Ga$_{3}$Al$_{5}$As$_{8}$ (Pm, no. 6), $\mathrm{Si_{Al}}$ (site 2 of 5), 1 out of 10 by r²SCAN => substitution energy 2.20 eV
HfPd3 (R-3m), (0001) surface, 11.5 Å film by LDA => density of states within about 0.2 eV of the Fermi level 0.249 states/eV per atom
TiMo$_{2}$Si$_{2}$C$_{5}$ (R3m, no. 160) by GGA-PBEsol => density of states within about 0.4 eV of the Fermi level 0.379 states/eV per atom
Sn3Ge5C2 (Imm2) by r²SCAN+rVV10 (remark: doubtful: it includes the strain energy of another functional's geometry) => formation energy 0.55 eV/atom
Ti$_{2}$Nb, (001)-oriented film, ~13 Å thick by r²SCAN => work function 3.33 eV
Mg3Y2Cu (P63/mmc), Mn substituting for Mg, 5.56% Mn by r²SCAN => density of states within about 0.4 eV of the Fermi level 0.901 states/eV per atom, spin polarisation near the Fermi level -6.74 %, net spin moment of the cell 2.538 μB, largest spin moment on one atom 4.144 μB
Cu$_{4}$In$_{2}$SnBi (Pmm2, no. 25) by SG4 => volume 18.7 Å³/atom
BaNiSe$_{2}$O$_{8}$ (R$\bar{3}$, no. 148) by r²SCAN+rVV10 => calculated widest gap near the Fermi level 3.127 eV, calculated gap between filled and empty levels 3.127 eV
YGe (Pnma), (100) surface, 7.9 Å film by LDA => density of states within about 0.2 eV of the Fermi level 0.737 states/eV per atom
HfPtNiZn (I$\bar{4}$m2, no. 119), $\mathrm{Ni_{Pt}}^{0}$, 32-atom supercell, elemental reference states by HSE (remark: doubtful: it includes the strain energy of another functional's geometry) => formation energy 1.54 eV
HfTi$_{3}$P$_{2}$ (I4mm, no. 107) by HSE => calculated band gap 0.00 eV
Nb3Au2 (I4/mmm), (110) surface, 7.2 Å film by vdW-DF2 => work function 4.90 eV
Sc$_{2}$S$_{3}$ (C2/c, no. 15), $\mathrm{V_{Sc}}^{0}$ (site 1 of 2), 30-atom supercell by MS2 => net spin moment of the cell 2.938 μB, largest spin moment on one atom 0.322 μB
Hf$_{2}$PtS$_{2}$Te$_{4}$ (Cm, no. 8) by r²SCAN+D3(BJ) => mean distance from Te to its 3 nearest neighbours 2.823 Å
Li$_{2}$PtAl (110) surface (F$\bar{4}$3m, no. 216), film thickness 10.6 Å by r²SCAN => mean distance to the nearest neighbour 2.530 Å, distance between the film's outermost nuclei 9.000 Å, shortest distance between two atoms 2.448 Å
Hf2RhAu3 (P4mm), Mn substituting for Hf (next to 6 Au and 4 Rh), 1 in 8 by LDA => density of states within about 0.4 eV of the Fermi level 0.683 states/eV per atom, spin polarisation near the Fermi level 4.73 %, net spin moment of the cell 0.150 μB, largest spin moment on one atom 0.389 μB
Ti$_{2}$Pd$_{3}$Te$_{8}$Se$_{2}$ (P3m1, no. 156), $\mathrm{V_{Te}}^{0}$ (site 8 of 8), 45-atom supercell, elemental reference states by HSE06+D3(BJ) (remark: doubtful: it includes the strain energy of another functional's geometry) => formation energy 2.41 eV
BaMgCuAs$_{2}$ (I$\bar{4}$m2, no. 119) by MACE-MPA-0 (machine-learned potential) => elastic constant C44 17.12 GPa, Poisson's ratio (Hill average) 0.319, longitudinal speed of sound in a polycrystal 3.448 km/s, transverse speed of sound in a polycrystal 1.778 km/s, elastic Debye temperature 205.7 K
W3Mo2 (R-3m), (0001) surface, 13.6 Å film by LDA => density of states within about 0.2 eV of the Fermi level 0.650 states/eV per atom
Zr$_{10}$CrSb$_{4}$As (C2, no. 5), $\mathrm{Sb_{i}}^{0}$, 32-atom supercell, elemental reference states by r²SCAN+SOC (remark: doubtful: it includes the strain energy of another functional's geometry) => formation energy 2.20 eV
MgSnZn$_{2}$O$_{4}$ (Cm, no. 8) by SG4 => mean electron effective mass 0.60 m_e
Sc$_{2}$Ni$_{3}$Ge$_{2}$ (Cm, no. 8) by PBEsol+DMFT => largest lasting moment of a d shell in the paramagnet 0.154 μB, largest instantaneous moment of a d shell 0.996 μB, mass enhancement of the quasiparticles 1.265
V$_{5}$Cr$_{4}$Ni (P4/mmm, no. 123) by PET-OMat-S (machine-learned potential) => lowest optical phonon at the zone centre (negative if imaginary) 40.73 cm⁻¹
SnCoGe (F$\bar{4}$3m, no. 216) by MACE-MPA-0 (machine-learned potential) => bulk modulus 97 GPa
BaIrRhP$_{2}$ (100) surface (I$\bar{4}$m2, no. 119), film thickness 7.8 Å by HSE => density of states within about 0.2 eV of the Fermi level 0.244 states/eV per atom
Co$_{3}$Pt$_{2}$Al (101) surface (P4/mmm, no. 123), film thickness 10.4 Å by r²SCAN => mean distance to the nearest neighbour 2.479 Å, distance between the film's outermost nuclei 9.217 Å, shortest distance between two atoms 2.233 Å
Mo2C (P-31m) by TM => density of states within about 0.4 eV of the Fermi level 0.647 states/eV per atom
SrSiH$_{6}$ (R$\bar{3}$m, no. 166) by HSE06+BSE => binding energy of the lowest direct exciton 0.443 eV, refractive index at 589 nm with excitons 2.209
Cs$_{4}$RbCuSb$_{2}$ (R$\bar{3}$m, no. 166) by r²SCAN => volume 44.2 Å³/atom
WPd$_{9}$Zn$_{2}$ (P4/mmm, no. 123), $\mathrm{Ni_{Pd}}$ (site 2 of 4), 1 out of 36 by GGA-PBEsol (remark: doubtful) => net spin moment of the cell 1.057 μB
Bi$_{3}$SbP$_{4}$S$_{4}$ (P1, no. 1) by r²SCAN+rVV10 => formation energy -0.12 eV/atom
Hf$_{2}$Zr$_{3}$Se$_{10}$ (C2/m, no. 12), ultrathin sheet, 1L by rVV10 => electron affinity 5.19 eV